Simulation summary

Calculations on Pb_In (next to 4 P) in In3Al3P5Sb (Pm) (sublattice concentration 1/6) with PET-OMat-S (machine-learned potential) yield a substitution energy E_sub of 1.27 eV.
With BEEF-vdW, we obtain for PdAg2 (Pnma) a density of states within about 0.4 eV of the Fermi energy of 0.338 states/eV per atom.
With DFT-PBEsol, we obtain for Ca2AuBi(110) surface (Fm-3m) (film thickness 5.3 Å) an electron affinity χ of 3.14 eV.
With DFT-r2SCAN, we obtain for the (100) surface of CsCu5Se3 (Pmma) (9.9 Å film) a surface energy σ of 0.44 J m⁻².
With DFT-HSE06, we obtain for CoNi2CuAl4 (R-3m) a density of states within about 0.4 eV of the Fermi energy of 0.264 states/eV per atom.
With vdW-DF-C09, we obtain for v_Te (q = 0) (site 2 of 4) in HfZr2VTe8 (P2/m) (supercell size: 24 atoms) a density of states within about 0.4 eV of the Fermi energy of 0.588 states/eV per atom, an electron spin polarization in an energy window around EF of 30.80 %, a total magnetic moment per cell of 3.114 μB and a maximum local spin moment of 1.868 μB.
With DFT-r2SCAN, we obtain for ScGaO3 (C2/c) a calculated maximum gap around the Fermi energy of 4.187 eV and a calculated energy gap between occupied and unoccupied states of 4.187 eV.
Calculations on Ti_Sc (site 1 of 2) in Sc2GaAl3N6 (P4mm) (sublattice concentration 1/8) with r2SCAN+SOC yield a substitution energy E_sub of 0.57 eV.